Relaxed structures from a DFT study of these cases:
- an O vacancy with added F near the interface of amorphous Al2O3 on β-Ga2O3(-201)
- an O vacancy near the interface of amorphous Al2O3 on β-Ga2O3(-201)

They can include metastable forms and reference structures, such as a clean host or a free molecule. Learned potentials proposed many of the starting structures, and made any amorphous part.

A periodic cell (Al48FGa60O161, net moment 1 μB), relaxed in r2SCAN:
270
Lattice="10.5862 0 0 0.3246 10.5813 0 0 0 25.3893" pbc="T T T"
Al 0.46 9.939 0.037
Ga 5.97 8.684 0.124
Ga 3.682 6.655 0.235
Ga 7.824 0.151 0.416
Ga 9.878 2.245 0.363
Ga 1.691 4.231 0.472
O 3.386 4.853 0.809
O 5.453 6.943 0.768
O 7.614 9.073 1.012
O 0.984 2.66 1.08
O 0.409 5.521 1.063
O 4.769 9.958 1.088
O 9.586 0.47 1.173
O 6.654 1.443 1.245
O 3.888 1.914 1.234
O 6.205 4.027 1.155
O 8.395 6.14 1.15
O 2.606 7.704 1.268
O 10.492 8.499 1.296
O 1.847 10.434 1.308
O 8.796 3.395 1.373
Ga 6.456 5.885 2.021
Ga 4.345 3.762 2.09
Ga 2.08 1.599 2.238
Ga 1.042 7.192 2.249
Ga 8.692 8.026 2.184
Ga 3.215 9.277 2.167
Ga 5.067 0.793 2.424
Ga 7.27 2.9 2.484
Ga 9.378 4.952 2.476
Ga 10.843 10.113 2.636
O 2.759 3.216 3.146
O 4.939 5.312 3.119
O 7.12 7.362 3.141
O 3.318 0.382 3.293
O 5.507 2.523 3.329
O 9.897 6.719 3.251
O 7.668 4.637 3.351
O 2.078 6.03 3.416
O 4.291 8.185 3.405
O 1.493 8.831 3.402
O 9.257 9.448 3.445
O 0.629 1.078 3.484
O 10.523 3.925 3.55
O 6.461 10.251 3.495
O 8.332 1.763 3.583
Ga 3.788 6.494 3.965
Ga 5.989 8.531 4.019
Ga 1.659 4.36 4.072
Ga 7.795 0.102 4.158
Ga 10.011 2.266 4.156
Ga 9.753 6.881 5.13
Ga 3.195 0.518 5.158
Ga 5.379 2.646 5.195
Ga 7.561 4.767 5.207
Ga 1.383 8.951 5.249
O 4.898 0.954 5.715
O 7.078 3.078 5.749
O 9.268 5.203 5.725
O 0.851 7.274 5.74
O 3.069 9.428 5.751
O 4.221 3.841 5.934
O 1.489 4.486 5.935
O 6.407 5.962 5.938
O 3.665 6.605 5.868
O 8.605 8.056 5.944
O 5.861 8.71 5.9
O 7.686 0.259 5.997
O 2.06 1.714 5.96
O 9.87 2.389 6
O 10.792 10.165 5.976
Ga 4.852 5.379 6.938
Ga 4.099 8.348 6.945
Ga 0.504 1.131 6.982
Ga 8.105 2.024 7.017
Ga 2.679 3.249 6.969
Ga 10.289 4.141 6.989
Ga 1.899 6.23 6.958
Ga 7.052 7.486 6.954
Ga 9.233 9.585 6.982
Ga 6.254 10.479 6.976
O 9.317 0.77 8.006
O 6.548 1.437 8.017
O 0.92 2.895 7.995
O 8.734 3.565 8.024
O 3.107 5.016 7.985
O 0.353 5.654 8.015
O 5.28 7.118 7.978
O 2.53 7.772 7.966
O 7.46 9.224 7.992
O 4.718 9.885 7.99
O 1.536 0.067 8.227
O 3.716 2.192 8.216
O 5.885 4.322 8.218
O 8.077 6.426 8.223
O 10.263 8.526 8.23
Ga 3.239 0.503 8.761
Ga 5.401 2.643 8.787
Ga 7.574 4.758 8.8
Ga 9.776 6.845 8.788
Ga 1.382 8.957 8.768
Ga 0.788 3.036 9.847
Ga 2.978 5.143 9.846
Ga 5.169 7.243 9.838
Ga 7.345 9.35 9.846
Ga 9.194 0.899 9.854
O 0.296 1.357 10.431
O 2.482 3.469 10.431
O 9.026 9.806 10.444
O 4.662 5.584 10.457
O 6.852 7.68 10.45
O 3.119 0.636 10.633
O 10.212 4.226 10.639
O 4.004 8.43 10.621
O 1.251 9.087 10.638
O 6.187 10.553 10.631
O 8.038 2.093 10.65
O 5.287 2.766 10.663
O 7.465 4.883 10.68
O 1.828 6.325 10.674
O 9.659 6.982 10.666
Ga 1.35 0.271 11.62
Ga 6.475 1.513 11.637
Ga 8.665 3.643 11.645
Ga 2.455 7.866 11.648
Ga 4.636 9.967 11.618
Ga 3.527 2.399 11.66
Ga 5.694 4.517 11.699
Ga 0.254 5.754 11.668
Ga 7.886 6.616 11.707
Ga 10.082 8.724 11.658
O 4.729 1.163 12.721
O 1.987 1.791 12.667
O 6.918 3.28 12.738
O 4.134 3.939 12.701
O 6.331 6.039 12.738
O 8.534 8.149 12.696
O 2.874 9.608 12.666
O 10.707 10.268 12.653
O 9.111 5.402 12.781
O 0.684 7.528 12.776
O 7.493 0.449 12.882
O 9.696 2.582 12.86
O 1.275 4.678 12.872
O 5.658 8.901 12.869
O 3.454 6.852 12.965
Ga 9.21 0.89 13.333
Ga 0.815 2.99 13.387
Ga 2.954 5.152 13.42
Ga 7.356 9.333 13.395
Ga 5.162 7.243 13.477
Al 2.783 9.742 14.421
Al 4.651 1.207 14.506
Al 6.874 3.371 14.511
Al 9.132 5.474 14.586
Al 0.558 7.65 14.568
O 6.272 1.761 15.044
O 4.437 10.155 14.965
O 8.523 3.857 15.086
O 10.762 5.986 15.11
O 2.158 8.243 15.143
O 1.278 0.24 15.16
O 9.071 0.981 15.192
O 0.721 2.929 15.235
O 3.495 2.305 15.341
O 5.679 4.514 15.272
O 2.86 5.066 15.252
O 5.34 7.334 15.342
O 7.259 9.451 15.264
O 8.027 6.631 15.39
O 9.989 8.755 15.39
Al 1.838 1.715 16.014
Al 3.996 3.901 16.038
Al 6.447 6.046 15.992
Al 7.313 0.617 16.077
Al 9.624 2.724 16.195
Al 5.553 9.023 16.156
Al 10.51 10.353 16.158
Al 1.329 5.191 16.394
Al 8.481 8.287 16.409
Al 2.35 8.311 16.933
O 5.663 0.076 17.089
O 0.104 1.38 17.133
O 7.962 2.24 17.093
O 10.395 4.224 17.172
O 8.726 10.185 17.226
O 1.525 6.791 17.33
O 3.958 9.022 17.257
O 2.524 4.163 17.433
O 6.771 7.969 17.355
O 2.605 1.015 17.541
O 7.032 5.085 17.471
O 1.036 9.44 17.464
O 4.95 3.509 17.598
O 9.365 7.217 17.707
Al 4.091 0.113 17.921
Al 6.712 3.267 17.877
Al 1.074 0.42 18.291
Al 8.245 6.02 18.334
Al 3.707 4.127 18.709
Al 0.395 7.497 18.691
Al 7.796 0.558 18.789
Al 10.477 4.186 18.894
O 6.562 1.946 19.117
Al 6.636 8.274 19.125
F 8.72 4.423 19.156
O 4.152 5.565 19.62
O 0.257 5.796 19.561
O 2.116 7.949 19.614
O 4.358 0.449 19.666
O 7.51 6.795 19.721
O 4.934 8.349 19.7
O 7.553 9.649 19.684
O 9.136 0.736 19.869
O 0.521 2.899 19.859
O 10.305 8.612 19.93
O 1.163 0.191 19.962
O 3.477 2.95 20.001
Al 3.61 7.188 20.094
Al 5.184 2.081 20.292
Al 4.416 9.719 20.803
Al 10.528 1.286 20.911
Al 1.961 3.073 20.881
Al 1.233 9.124 20.88
Al 9.055 9.634 20.874
O 5.818 3.729 20.956
Al 5.027 5.304 21.329
Al 0.358 5.852 21.328
Al 7.999 6.521 21.417
O 1.675 4.67 21.699
O 9.26 5.261 21.808
O 4.095 6.867 21.771
O 2.922 9.443 21.775
O 8.644 8.062 21.93
O 10.594 10.263 21.914
O 5.391 1.486 21.971
O 1.575 1.817 21.979
O 0.921 7.364 22.006
O 6.408 6.249 22.057
O 5.569 9.321 22.064
O 9.505 2.233 22.218
O 7.82 0.012 22.291
Al 6.165 0.081 22.745
Al 5.621 3.146 22.772
O 4.292 4.41 22.752
Al 5.486 7.653 22.826
Al 8.906 3.753 22.898
Al 9.255 0.67 23.225
Al 2.662 4.764 23.206
O 7.206 3.72 23.481
Al 3.11 9.425 23.573
Al 1.743 1.723 23.71
Al 0.991 7.387 23.749
Al 8.63 8.291 23.694
O 6.92 7.959 23.984
O 3.069 0.543 24.107
O 2.072 3.409 24.167
O 2.21 6.155 24.208
O 9.875 7.044 24.23
O 4.277 8.173 24.168
O 1.528 8.973 24.258
O 0.234 1.032 24.357
O 5.293 2.424 24.405
O 9.773 4.171 24.385
O 9.412 9.737 24.387
O 6.211 10.501 24.492
O 8.267 1.675 24.658
Al 4.509 0.977 25.156
Al 6.839 2.893 25.16
Al 9.594 5.662 25.298

A periodic cell (Al48FGa60O161, charge +1), relaxed in r2SCAN:
270
Lattice="10.5862 0 0 0.3246 10.5813 0 0 0 25.3893" pbc="T T T"
Al 0.442 9.912 0.026
Ga 5.958 8.664 0.121
Ga 3.664 6.651 0.218
Ga 7.81 0.132 0.417
Ga 9.861 2.237 0.356
Ga 1.674 4.229 0.443
O 3.365 4.848 0.814
O 5.434 6.932 0.785
O 7.591 9.061 1.03
O 0.977 2.655 1.074
O 0.385 5.508 1.07
O 4.754 9.945 1.102
O 9.572 0.454 1.176
O 3.87 1.903 1.24
O 6.192 4.01 1.16
O 8.377 6.128 1.164
O 6.638 1.426 1.26
O 2.597 7.688 1.279
O 10.477 8.482 1.304
O 1.834 10.419 1.311
O 8.801 3.378 1.408
Ga 6.446 5.878 2.024
Ga 4.329 3.757 2.086
Ga 2.068 1.595 2.233
Ga 1.03 7.18 2.245
Ga 8.679 8.017 2.187
Ga 3.203 9.269 2.166
Ga 5.059 0.786 2.424
Ga 7.26 2.892 2.484
Ga 9.373 4.941 2.478
Ga 10.833 10.107 2.628
O 4.928 5.303 3.13
O 2.753 3.207 3.162
O 7.11 7.354 3.159
O 3.308 0.38 3.301
O 5.497 2.519 3.338
O 9.888 6.712 3.26
O 7.658 4.633 3.359
O 2.065 6.028 3.431
O 4.278 8.184 3.42
O 1.481 8.827 3.407
O 0.619 1.073 3.487
O 9.25 9.441 3.455
O 6.448 10.251 3.514
O 8.318 1.762 3.603
O 10.515 3.925 3.57
Ga 3.777 6.492 3.961
Ga 5.978 8.53 4.019
Ga 1.652 4.355 4.073
Ga 7.788 0.096 4.159
Ga 10.002 2.261 4.153
Ga 9.754 6.887 5.131
Ga 3.193 0.524 5.158
Ga 5.378 2.652 5.196
Ga 7.559 4.774 5.208
Ga 1.381 8.957 5.247
O 4.892 0.965 5.728
O 9.264 5.213 5.734
O 0.847 7.284 5.749
O 7.072 3.089 5.761
O 3.065 9.437 5.761
O 4.226 3.846 5.95
O 1.494 4.492 5.941
O 3.664 6.608 5.873
O 8.609 8.062 5.95
O 5.858 8.714 5.906
O 7.685 0.267 6.002
O 2.065 1.721 5.97
O 9.874 2.397 6.003
O 6.409 5.968 5.951
O 10.795 10.173 5.982
Ga 4.854 5.389 6.945
Ga 4.1 8.358 6.948
Ga 0.507 1.14 6.984
Ga 8.107 2.035 7.016
Ga 2.683 3.258 6.977
Ga 10.294 4.15 6.988
Ga 1.903 6.239 6.958
Ga 7.054 7.497 6.957
Ga 9.235 9.595 6.982
Ga 6.254 10.492 6.979
O 9.322 0.786 8.005
O 6.549 1.454 8.022
O 0.928 2.91 8.004
O 8.739 3.577 8.024
O 3.109 5.03 7.998
O 0.356 5.664 8.015
O 5.279 7.13 7.985
O 2.532 7.782 7.971
O 7.462 9.24 7.99
O 4.718 9.897 7.997
O 1.541 0.078 8.229
O 3.72 2.207 8.229
O 5.89 4.336 8.227
O 8.085 6.439 8.22
O 10.27 8.539 8.228
Ga 3.24 0.517 8.768
Ga 5.404 2.66 8.797
Ga 7.582 4.772 8.797
Ga 9.783 6.859 8.785
Ga 1.386 8.97 8.773
Ga 5.181 7.261 9.846
Ga 7.355 9.38 9.844
Ga 9.212 0.923 9.852
Ga 0.813 3.054 9.857
Ga 2.991 5.166 9.859
O 0.315 1.376 10.425
O 2.502 3.493 10.447
O 6.868 7.707 10.428
O 9.039 9.831 10.427
O 4.674 5.602 10.464
O 5.871 0.006 10.614
O 3.122 0.658 10.637
O 8.06 2.123 10.637
O 4.016 8.437 10.643
O 1.264 9.104 10.637
O 5.294 2.801 10.675
O 10.253 4.249 10.655
O 7.493 4.907 10.669
O 1.847 6.346 10.692
O 9.681 7.003 10.657
Ga 1.361 0.3 11.628
Ga 6.497 1.541 11.629
Ga 8.692 3.669 11.643
Ga 10.095 8.754 11.645
Ga 4.65 9.993 11.617
Ga 3.537 2.434 11.688
Ga 5.711 4.546 11.712
Ga 0.28 5.78 11.691
Ga 7.908 6.648 11.688
Ga 2.465 7.884 11.678
O 10.717 10.296 12.645
O 4.74 1.183 12.703
O 1.99 1.833 12.684
O 6.954 3.309 12.715
O 6.346 6.083 12.697
O 8.546 8.187 12.669
O 2.878 9.634 12.667
O 4.151 3.972 12.759
O 9.142 5.44 12.763
O 0.696 7.562 12.777
O 5.682 8.93 12.85
O 7.518 0.477 12.861
O 9.734 2.604 12.861
O 1.313 4.717 12.931
O 3.458 6.86 13.024
Ga 9.228 0.918 13.347
Ga 0.828 3.03 13.445
Ga 7.377 9.364 13.402
Ga 2.974 5.173 13.534
Ga 5.187 7.274 13.473
Al 2.779 9.795 14.423
Al 4.678 1.21 14.486
Al 6.954 3.402 14.492
Al 9.15 5.53 14.568
Al 0.555 7.723 14.57
O 4.439 10.179 14.945
O 6.277 1.815 15.003
O 8.583 3.899 15.032
O 1.284 0.329 15.136
O 0.205 6.036 15.091
O 2.152 8.305 15.148
O 9.08 1.042 15.196
O 5.795 4.597 15.187
O 3.545 2.338 15.322
O 0.767 3.076 15.323
O 8.063 6.718 15.323
O 5.346 7.375 15.32
O 7.261 9.513 15.252
O 2.926 5.002 15.44
O 9.99 8.824 15.385
Al 4.29 3.888 15.873
Al 1.858 1.771 16.008
Al 6.519 6.175 16.045
Al 7.289 0.693 16.102
Al 5.556 9.063 16.147
Al 9.559 2.796 16.242
Al 10.484 10.42 16.182
Al 1.295 5.264 16.383
Al 8.49 8.31 16.411
Al 2.334 8.378 16.946
O 7.908 2.307 17.044
O 5.649 0.128 17.057
O 0.098 1.467 17.145
O 10.106 4.36 17.229
O 8.71 10.237 17.231
O 1.495 6.854 17.305
O 6.741 7.988 17.291
O 3.946 9.077 17.256
O 7.109 5.162 17.412
O 1.038 9.531 17.445
O 2.614 1.099 17.543
O 4.863 3.678 17.564
O 9.367 7.237 17.668
Al 4.091 0.152 17.913
O 2.026 4.283 17.898
Al 6.886 3.404 18.059
Al 1.074 0.497 18.297
Al 8.535 5.78 18.344
Al 0.415 4.143 18.712
Al 3.612 4.147 18.716
Al 0.343 7.506 18.671
Al 7.732 0.508 18.819
O 6.51 1.923 19.087
Al 6.679 8.14 19.089
F 8.306 4.112 19.155
O 10.614 5.743 19.502
O 4.108 5.547 19.646
O 7.624 6.69 19.643
O 2.084 7.913 19.599
O 4.343 0.414 19.663
O 4.957 8.27 19.699
O 7.523 9.57 19.67
O 0.538 2.837 19.849
O 9.075 0.7 19.893
O 10.288 8.608 19.917
O 1.133 0.184 19.955
O 3.471 2.913 19.979
Al 3.582 7.169 20.116
Al 5.164 2.061 20.286
Al 4.432 9.663 20.776
Al 10.48 1.269 20.903
Al 1.969 2.998 20.891
Al 1.215 9.119 20.853
Al 9.026 9.593 20.871
O 5.792 3.702 20.954
Al 4.999 5.276 21.32
Al 0.282 5.782 21.286
Al 7.984 6.471 21.366
O 1.644 4.631 21.643
O 2.913 9.398 21.744
O 9.217 5.21 21.824
O 4.055 6.836 21.797
O 8.619 8.016 21.911
O 10.574 10.231 21.912
O 5.375 1.458 21.968
O 1.56 1.767 21.996
O 6.383 6.243 22.003
O 0.876 7.284 21.972
O 5.541 9.293 22.079
O 9.482 2.199 22.231
O 8.12 10.543 22.304
Al 6.139 0.054 22.75
O 4.258 4.378 22.741
Al 5.59 3.117 22.765
Al 5.468 7.62 22.82
Al 8.872 3.72 22.901
Al 9.238 0.633 23.222
Al 2.624 4.754 23.166
O 7.17 3.693 23.486
Al 3.089 9.391 23.548
Al 1.723 1.697 23.721
Al 0.956 7.351 23.711
Al 8.604 8.264 23.67
O 6.897 7.924 23.986
O 3.044 0.505 24.112
O 2.039 3.399 24.146
O 2.172 6.123 24.204
O 9.846 7.021 24.227
O 4.252 8.139 24.178
O 1.502 8.936 24.236
O 0.212 1.005 24.366
O 5.257 2.394 24.405
O 9.736 4.136 24.405
O 9.388 9.707 24.393
O 6.189 10.474 24.502
O 8.242 1.657 24.671
Al 4.479 0.946 25.158
Al 6.802 2.867 25.153
Al 9.568 5.645 25.298

A periodic cell (Al48FGa60O161, charge +1), relaxed in HSE06:
270
Lattice="10.5862 0 0 0.3246 10.5813 0 0 0 25.3893" pbc="T T T"
Al 0.446 9.916 0.02
Ga 5.96 8.672 0.11
Ga 3.66 6.653 0.213
Ga 7.817 0.137 0.414
Ga 9.861 2.237 0.356
Ga 1.671 4.231 0.432
O 3.36 4.85 0.803
O 5.433 6.937 0.765
O 7.596 9.066 1.013
O 0.981 2.655 1.058
O 0.386 5.509 1.061
O 4.756 9.949 1.097
O 9.576 0.455 1.166
O 3.874 1.903 1.235
O 6.194 4.009 1.153
O 8.381 6.128 1.162
O 6.641 1.429 1.252
O 2.599 7.688 1.282
O 10.478 8.486 1.305
O 1.833 10.418 1.311
O 8.806 3.378 1.409
Ga 6.441 5.885 2.009
Ga 4.327 3.76 2.074
Ga 2.065 1.598 2.227
Ga 1.029 7.186 2.244
Ga 8.678 8.023 2.18
Ga 3.205 9.273 2.157
Ga 5.058 0.791 2.415
Ga 7.259 2.897 2.475
Ga 9.369 4.944 2.473
Ga 10.834 10.106 2.621
O 2.748 3.214 3.145
O 4.923 5.311 3.107
O 7.103 7.362 3.138
O 3.306 0.384 3.296
O 5.497 2.521 3.332
O 9.886 6.713 3.257
O 7.658 4.633 3.357
O 2.065 6.029 3.428
O 4.278 8.184 3.416
O 1.475 8.83 3.406
O 9.243 9.451 3.439
O 0.61 1.079 3.471
O 6.446 10.254 3.507
O 8.315 1.765 3.599
O 10.514 3.926 3.565
Ga 3.776 6.494 3.952
Ga 5.976 8.534 4.009
Ga 9.998 2.264 4.146
Ga 1.649 4.357 4.064
Ga 7.784 0.102 4.152
Ga 9.762 6.875 5.13
Ga 3.199 0.513 5.154
Ga 5.384 2.642 5.192
Ga 7.566 4.763 5.206
Ga 1.386 8.948 5.246
O 4.897 0.956 5.719
O 9.269 5.204 5.726
O 0.854 7.275 5.742
O 7.077 3.08 5.754
O 3.07 9.427 5.751
O 1.503 4.48 5.934
O 3.673 6.596 5.865
O 5.866 8.701 5.897
O 7.69 0.256 5.996
O 2.075 1.704 5.976
O 9.88 2.387 5.998
O 4.237 3.83 5.958
O 6.421 5.951 5.96
O 8.62 8.048 5.955
O 10.804 10.159 5.989
Ga 4.858 5.38 6.943
Ga 4.104 8.349 6.942
Ga 0.511 1.131 6.98
Ga 8.11 2.027 7.014
Ga 2.686 3.248 6.972
Ga 10.297 4.141 6.985
Ga 1.907 6.23 6.955
Ga 7.059 7.488 6.952
Ga 9.239 9.586 6.978
Ga 6.258 10.484 6.975
O 9.322 0.78 8.002
O 6.545 1.451 8.008
O 0.928 2.904 8.001
O 8.736 3.575 8.011
O 3.11 5.024 7.997
O 0.353 5.661 8.001
O 5.28 7.124 7.982
O 2.53 7.78 7.955
O 7.463 9.232 7.987
O 4.716 9.894 7.98
O 1.545 0.068 8.228
O 3.722 2.197 8.229
O 5.893 4.327 8.229
O 8.089 6.43 8.221
O 10.274 8.53 8.227
Ga 3.243 0.508 8.762
Ga 5.405 2.652 8.794
Ga 7.583 4.766 8.794
Ga 9.785 6.851 8.782
Ga 1.388 8.961 8.768
Ga 5.19 7.241 9.845
Ga 7.364 9.361 9.842
Ga 9.219 0.905 9.85
Ga 0.821 3.036 9.855
Ga 2.998 5.148 9.86
O 0.321 1.359 10.416
O 2.509 3.476 10.441
O 6.874 7.689 10.423
O 9.046 9.814 10.419
O 4.681 5.582 10.458
O 3.133 0.633 10.632
O 8.067 2.1 10.642
O 1.275 9.084 10.634
O 6.207 10.562 10.621
O 5.302 2.781 10.672
O 10.263 4.226 10.663
O 7.502 4.889 10.667
O 1.859 6.323 10.703
O 9.692 6.985 10.655
O 4.028 8.411 10.654
Ga 1.368 0.28 11.622
Ga 6.502 1.521 11.628
Ga 8.695 3.651 11.638
Ga 10.101 8.737 11.643
Ga 4.657 9.973 11.616
Ga 3.544 2.417 11.686
Ga 5.713 4.53 11.715
Ga 0.285 5.762 11.692
Ga 7.914 6.632 11.688
Ga 2.471 7.864 11.681
O 10.717 10.287 12.63
O 4.745 1.169 12.703
O 1.992 1.817 12.664
O 6.957 3.297 12.715
O 6.346 6.071 12.689
O 8.545 8.177 12.658
O 2.884 9.616 12.665
O 4.148 3.961 12.75
O 9.147 5.43 12.764
O 0.7 7.553 12.78
O 7.522 0.46 12.861
O 9.732 2.585 12.855
O 1.315 4.698 12.933
O 5.688 8.914 12.854
O 3.464 6.839 13.033
Ga 9.231 0.901 13.343
Ga 0.829 3.008 13.425
Ga 7.381 9.35 13.402
Ga 2.972 5.154 13.54
Ga 5.191 7.259 13.472
Al 2.79 9.771 14.42
Al 4.689 1.192 14.486
Al 6.963 3.384 14.491
Al 9.162 5.517 14.568
Al 0.559 7.711 14.573
O 4.448 10.162 14.942
O 6.287 1.799 15.001
O 8.591 3.888 15.028
O 1.294 0.296 15.133
O 0.213 6.027 15.089
O 9.086 1.021 15.191
O 5.799 4.575 15.191
O 2.156 8.288 15.15
O 3.557 2.317 15.324
O 0.77 3.015 15.291
O 8.072 6.701 15.327
O 5.364 7.361 15.319
O 7.271 9.499 15.252
O 2.92 4.974 15.443
O 9.994 8.809 15.393
Al 4.288 3.869 15.881
Al 1.864 1.74 15.993
Al 6.526 6.154 16.029
Al 7.301 0.681 16.099
Al 5.566 9.052 16.148
Al 9.586 2.778 16.224
Al 10.491 10.406 16.181
Al 1.288 5.258 16.401
Al 8.489 8.303 16.412
Al 2.333 8.374 16.947
O 7.923 2.305 17.032
O 5.651 0.118 17.051
O 0.105 1.445 17.134
O 10.185 4.333 17.184
O 3.95 9.067 17.249
O 8.711 10.235 17.232
O 1.488 6.856 17.307
O 6.75 7.992 17.297
O 7.102 5.165 17.414
O 1.04 9.523 17.446
O 2.615 1.081 17.534
O 4.87 3.679 17.568
O 9.359 7.232 17.679
Al 4.095 0.141 17.905
O 2.048 4.304 17.922
Al 6.897 3.4 18.038
Al 1.078 0.489 18.29
Al 8.491 5.817 18.364
Al 0.425 4.15 18.708
Al 3.629 4.159 18.728
Al 0.346 7.499 18.676
Al 7.74 0.51 18.817
O 6.524 1.934 19.08
F 8.34 4.135 19.12
Al 6.673 8.161 19.091
O 10.617 5.744 19.501
O 2.09 7.913 19.6
O 4.35 0.42 19.653
O 4.124 5.558 19.656
O 7.601 6.706 19.66
O 4.955 8.285 19.697
O 7.53 9.579 19.671
O 0.543 2.839 19.839
O 1.133 0.188 19.949
O 9.078 0.699 19.895
O 10.296 8.608 19.916
O 3.48 2.92 19.983
Al 3.589 7.178 20.122
Al 5.174 2.069 20.28
Al 1.219 9.124 20.842
Al 4.433 9.676 20.771
Al 10.484 1.271 20.9
Al 1.97 3.002 20.881
Al 9.035 9.599 20.869
O 5.795 3.707 20.957
Al 5.003 5.282 21.326
Al 0.279 5.779 21.284
Al 7.982 6.478 21.379
O 1.644 4.631 21.636
O 2.915 9.403 21.735
O 9.213 5.212 21.822
O 4.065 6.844 21.798
O 8.627 8.02 21.907
O 10.578 10.234 21.905
O 5.39 1.462 21.958
O 1.557 1.774 21.987
O 6.385 6.247 22.015
O 0.876 7.277 21.971
O 5.539 9.305 22.073
O 9.482 2.2 22.23
O 8.126 10.536 22.31
Al 6.144 0.058 22.747
O 4.256 4.38 22.736
Al 5.591 3.12 22.759
Al 5.469 7.633 22.814
Al 8.869 3.719 22.903
Al 9.245 0.635 23.218
Al 2.622 4.757 23.156
O 7.169 3.686 23.484
Al 3.091 9.396 23.54
Al 1.719 1.702 23.712
Al 0.956 7.354 23.705
Al 8.607 8.28 23.661
O 6.901 7.942 23.973
O 3.04 0.511 24.103
O 2.032 3.406 24.134
O 2.176 6.127 24.195
O 9.846 7.03 24.223
O 4.253 8.148 24.169
O 1.506 8.937 24.231
O 0.214 1.008 24.36
O 5.256 2.394 24.397
O 9.726 4.147 24.401
O 9.397 9.713 24.389
O 6.182 10.479 24.494
O 8.246 1.66 24.67
Al 4.478 0.948 25.15
Al 6.8 2.86 25.147
Al 9.569 5.653 25.293
